Computed values

formula  space group  system  method  remark  result
ordered CdAl$_{0.25}$Ga$_{0.75}$BiTe  #160  -  SevenNet-0 (machine-learned potential)  -  incompressibility 33 GPa
C$_{2}$Cr$_{2}$MoZr  #99  -  r²SCAN  -  C$_{33}$ 493.4 GPa; C$_{44}$ 124.2 GPa; Poisson's ratio (Hill) 0.259; polycrystalline longitudinal sound velocity 7.776 km s⁻¹; isotropic aggregate V$_{S}$ 4.433 km s⁻¹; Θ$_{D}$ (elastic) 644.4 K
BeBiPSn  #9  -  PBEsol  -  average volume per atom 24.2 Å³ per atom
N$_{4}$Nb$_{3}$Zr  #187  neutral vacancy on the N sublattice (V$_\text{N}$) (next to 6 Nb), cell size N$_{atoms}$ = 32  TASK  -  DOS within ~0.4 eV of E$_{F}$ 0.338 states/eV per atom
L12 Co$_{3}$Ta  -  -  LDA  -  DOS within ~0.4 eV of E$_{F}$ 1.118 states/eV per atom
zirconium(IV) telluride  #166  2D slab, 2 layers thick  LDA  -  computed bandgap 0.00 eV
La8Si5As  I-4  neutral La vacancy (site 1 of 2), 28-atom cell  PBEsol  doubtful: the average over energy may be far from the value at the Fermi level itself, and can even change the other way  DOS within ~0.4 eV of E$_{F}$ 0.682 states/eV per atom
CuHfMgNi  #216  -  SG4  -  DOS within ~0.2 eV of E$_{F}$ 0.712 states/eV per atom; mean magnitude of the group velocity on the Fermi surface 4.341 10⁵ m/s